First-principles data

crystal, symmetry, functional, remark, result
Cd8 S3 Se1 Te4, Pm, PBEsol, -, Se–neighbour distance averaged over the 4 closest atoms 2.668 Å; S–neighbour distance averaged over the 4 closest atoms 2.585 Å
Ba2 Cd2 O16 S3 Se1, P1, r2SCAN, -, Se–neighbour distance averaged over the 4 closest atoms 1.655 Å
Ag1 Al1 Se1 Te1, I2₁2₁2₁, HSE06, -, Se–neighbour distance averaged over the 4 closest atoms 2.573 Å
Cd4 Hg2 S1 Se1 Te4, C222, r2SCAN, -, Se–neighbour distance averaged over the 4 closest atoms 2.702 Å
Bi3 In3 S7 Se1, Cm, r2SCAN, -, Se–neighbour distance averaged over the 4 closest atoms 2.844 Å; S–neighbour distance averaged over the 4 closest atoms 2.758 Å
Hg1 Mg1 Se2 Te2 Zn2, C2, HSE06, -, Se–neighbour distance averaged over the 4 closest atoms 2.565 Å; Te–neighbour distance averaged over the 4 closest atoms 2.726 Å
Mg2 S1 Se4 Te1 Zn4, Cm, r2SCAN, -, Se–neighbour distance averaged over the 4 closest atoms 2.501 Å; S–neighbour distance averaged over the 4 closest atoms 2.445 Å
Ag2 In2 Se1 Te3, Pc, HSE06, -, Se–neighbour distance averaged over the 4 closest atoms 2.656 Å; Te–neighbour distance averaged over the 4 closest atoms 2.809 Å
Cd3 Se5 Zn2, Cm, HSE06, -, Se–neighbour distance averaged over the 4 closest atoms 2.585 Å
Bi1 Sb1 Se5 Sn2, Cm, r2SCAN, -, Se–neighbour distance averaged over the 4 closest atoms 2.923 Å
In2BiSe2S2, Imma, r2SCAN, -, Se–neighbour distance averaged over the 4 closest atoms 2.840 Å
Se2 Te1 Zn3, I2₁2₁2₁, r2SCAN, -, Se–neighbour distance averaged over the 4 closest atoms 2.520 Å
Mg2Cd4Te3Se3, P1, HSE06, -, Se–neighbour distance averaged over the 4 closest atoms 2.651 Å
Pd3 Se4, C2/m, r2SCAN, -, Se–neighbour distance averaged over the 4 closest atoms 2.586 Å
Cu2 Ge1 Se3 Te1 Zn1, P1, r2SCAN, -, Se–neighbour distance averaged over the 4 closest atoms 2.432 Å
MgCd3Te2Se2, Cmm2, HSE06, -, Se–neighbour distance averaged over the 4 closest atoms 2.669 Å
Cd2 Hg6 S3 Se1 Te4, Pm, r2SCAN, -, Se–neighbour distance averaged over the 4 closest atoms 2.707 Å; S–neighbour distance averaged over the 4 closest atoms 2.624 Å
AgLiCdSiSe3S, P1, r2SCAN, -, Se–neighbour distance averaged over the 4 closest atoms 2.533 Å
Bi1 S3 Sb1 Se2 Sn2, Cm, r2SCAN, -, Se–neighbour distance averaged over the 4 closest atoms 2.909 Å; S–neighbour distance averaged over the 4 closest atoms 2.839 Å
Mg12 S10 Se1 Te1, C2, HSE06, -, Se–neighbour distance averaged over the 4 closest atoms 2.559 Å; Te–neighbour distance averaged over the 4 closest atoms 2.707 Å
Ag4 Hg2 S3 Se1 Sn2 Te4, Cm, PBEsol, -, Se–neighbour distance averaged over the 4 closest atoms 2.639 Å; S–neighbour distance averaged over the 4 closest atoms 2.528 Å
Ag4 Fe2 S1 Se7 Sn2, Pm, PBEsol, not the ground state, Se–neighbour distance averaged over the 4 closest atoms 2.551 Å; S–neighbour distance averaged over the 4 closest atoms 2.428 Å
Cu2 Ga4 P2 S3 Se1, C2, HSE06, -, Se–neighbour distance averaged over the 4 closest atoms 2.436 Å; S–neighbour distance averaged over the 4 closest atoms 2.323 Å
Hg1 Mg1 Se4 Zn2, Cm, HSE06, -, Se–neighbour distance averaged over the 4 closest atoms 2.550 Å